Simulation summary

Calculations on an Au atom occupying a Cu lattice site (AuCu) in intermetallic Sr₃Ni₄Cu₄ in I4̄2m (1 in 12) with optB88-vdW yield a N(E) within ~0.4 eV of EF of 0.760 states/eV per atom. With GAM, we obtain for S substituting for N in Nb8N in P42/mnm (1 in 4) a N(E) within ~0.4 eV of EF of 0.870 states/eV per atom. Calculations on an Au atom occupying a Ni lattice site (AuNi) (site 1 of 3) in intermetallic PuNi₃ in R3̄m (11.1% Au) with rVV10 yield a N(E) within ~0.4 eV of EF of 1.970 states/eV per atom, a spin polarisation near the Fermi level of 67.83 %, a net magnetic moment of the simulation cell (spin only) of 14.58 Bohr magnetons and a maximum local spin moment of 4.646 Bohr magnetons. Calculations on a Tl atom occupying a Ga lattice site (Tl_Ga) in intermetallic VGa₂Al₈ in P1̄ (1 in 6) with r²SCAN yield a N(E) within ~0.4 eV of EF of 0.398 states/eV per atom. Calculations on a neutral Mo vacancy (site 3 of 8) in Mo8P5 in Pm (26-atom cell) with HSEsol yield a N(E) within ~0.4 eV of EF of 0.465 states/eV per atom. Calculations on ordered Ta₀.₂₅Nb₀.₇₅Co₂ in P3m1 with GGA-PBEsol yield a N(E) within ~0.4 eV of EF of 1.448 states/eV per atom, a spin polarisation near the Fermi level of -5.47 % and a maximum local spin moment of 0.458 Bohr magnetons. Calculations on the cobalt palladium copper oxide Co₅PdCu₂O₂ in I4/mmm with r²SCAN-L yield a N(E) within ~0.4 eV of EF of 1.039 states/eV per atom, a spin polarisation near the Fermi level of -64.06 % and a maximum local spin moment of 1.319 Bohr magnetons. Calculations on the palladium platinum silicide PdPtSi₄ in Fdd2 with HISS (remark: doubtful: the k-mesh, or the interpolation on it, may be too coarse) yield a N(E) within ~0.4 eV of EF of 0.251 states/eV per atom. With GGA-PBEsol, we obtain for Zr₆C₅O in C2/m a N(E) within ~0.4 eV of EF of 0.224 states/eV per atom, a Voigt–Reuss–Hill shear modulus of 173.3 GPa, a Hill-averaged Young's modulus of 416.8 GPa, a Hill-averaged Poisson ratio of 0.202, an aggregate compressional wave velocity VP of 8.235 km s⁻¹ and an aggregate shear-wave velocity VS of 5.031 km s⁻¹. Calculations on a neutral native Ta interstitial (Taᵢ) in Hf₂Ta₂Se₇Te in Pm (24-atom cell) with optB88-vdW yield a N(E) within ~0.4 eV of EF of 0.367 states/eV per atom. With HISS, we obtain for neutral antisite Mn on the vanadium sublattice (Mn_V) (next to 1 Cr, 4 Mn and 9 V) in intermetallic V₄CrMn in P4/mmm (24-atom cell) a N(E) within ~0.4 eV of EF of 0.571 states/eV per atom. Calculations on a Pt atom occupying a Ni lattice site (PtNi) in intermetallic ScNiSn in F4̄3m (1 in 8) with SG4 yield a N(E) within ~0.4 eV of EF of 0.897 states/eV per atom.